Computed values

| Crystal | System | Theory | Remark | Result |
|---|---|---|---|---|
| surface reaction Ru(CH2CHCHCH2)(CO)_ads → Ru(CH2CHCHCH2)_ads + CO_ads over Ru(0001) | - | r2SCAN+rVV10//rev-vdW-DF2 | this method puts whole depositions too far uphill | ΔE_rxn (species adsorbed separately) 0.10 eV |
| reaction Ni(iPr-amd)2* + H* → Ni(iPr-amd)* + HiPr-amd* on Al/Ni-terminated NiAl(110) | HiPr-amd: N,N'-diisopropylacetamidine, iPr-amd: N,N'-diisopropylacetamidinate | rev-vdW-DF2 | this method puts whole depositions too far uphill | ΔE_rxn (species adsorbed separately) -1.22 eV |
| α-cristobalite SiO2(101) with 4.9 Q3 silanols (single Si-OH) per nm² | reaction O-SiH(NMe2)2* → O-SiH2(NMe2)* + MeN=CH2 (β-hydride elimination; following O-H* + SiH(NMe2)3 → O-SiH(NMe2)2* + HNMe2; the grafted Si is bonded to one O of the surface), 1.63 nm² cell | rev-vdW-DF2//r2SCAN+rVV10 | not checked against measurements | reaction energy to the separated products 2.16 eV; reaction energy to the separated products at the best site found 1.90 eV; ΔE_rxn (adsorbed products, before desorption) 1.51 eV; desorption energy of the gaseous product 0.64 eV |
| loss of one H atom from adsorbed Ir(CH2CHCH2)3 to the Ir(211) surface, leaving Ir(CH2CHCH2)2(CH2CHCH)* and H* | - | RPBE//rev-vdW-DF2 | this method puts whole depositions too far uphill | ΔE_rxn (species adsorbed separately) -0.63 eV |
| loss of one H atom from adsorbed CH3C(CH)OH to the Rh(211) surface, leaving CH3C(C)OH* and H* | - | rev-vdW-DF2 | not checked against measurements | ΔE_rxn (species adsorbed separately) -0.30 eV |
| non-crystalline SiOₓ of composition x = 1.5 (Si44O66 cell) | reaction Si-Si + H2O → Si-OH + H-Si of one molecule with one Si-Si bond, mean over 2 typical bonds | PBE0-D3(BJ) on r2SCAN+rVV10 geometries | the same calculation in r2SCAN+rVV10 missed its lab check on reaction energies; the glass is a bond-switching model; many such bonds gave no path | energy change on reaction, starting from the free gas and the gas-free glass (negative when favoured) -0.32 eV |
| splitting of the NH adsorbate into hydrogen and nitrogen adatoms on the silicon-terminated (011) face of IrSi (unit-cell edges b < a < c) | - | r2SCAN+rVV10//rev-vdW-DF2 | not checked against measurements | ΔE_rxn (species adsorbed separately) 0.78 eV |
| clean W(110) | reaction MoCl5 → MoCl4* + Cl* at a full inhibitor layer of methanesulfonic acid (bound by MeSO3H → CH3SO3* + ½ H2; 6.1 per nm²), less one molecule per cell,, 1.48 nm² cell | rev-vdW-DF2//r2SCAN+rVV10 | not checked against measurements; the inhibitors move aside, over an unknown barrier | adsorbed-product state energy with respect to the isolated reactants -1.50 eV |
| splitting of chemisorbed C2H5 into adsorbed CH3CH and a hydrogen adatom on Al-terminated RuAl(100) | - | r2SCAN+rVV10//rev-vdW-DF2 | not checked against measurements | ΔE_rxn (species adsorbed separately) 1.10 eV |
| Br-terminated Si(100)-(2×1), one Br per dimer atom | etch step (*Si)2(*SiBr)SiBr + Br2(g) → (*Si)2SiBr2 + *SiBr2 (Br2 breaking the Si-Si dimer bond), 1.18 nm² cell | r2SCAN+rVV10 | not checked against measurements; a ligand bridges two atoms, which the equation doesn't show | energy of the product relative to the separated reactants 0.07 eV |
| the reaction Al(C2H5)F* → AlF* + C2H5* on Al-terminated Al3Ta(110) | - | rev-vdW-DF2 | this method puts whole depositions too far uphill | ΔE_rxn (species adsorbed separately) 0.78 eV |
| Si0.5Ge0.5(100)-(2×1), with one F on each dimer atom | etch step H(g) → H (on the site's neighbour Si), with the surface's Ge-Si parted (the first reaction of H• near the Si-Si back bond of (*GeF)(*Si)2SiF), at a site with one Si that starts bonded to Si at 2.35, Ge at 2.40, Ge at 2.40 and Ge at 2.40 Å, 1.22 nm² cell | HSE06-D3(BJ)//r2SCAN+rVV10 with a ωB97M-V cluster correction | not checked against measurements; one random arrangement of the alloy | energy change on forming the product from the separated reactants -1.18 eV |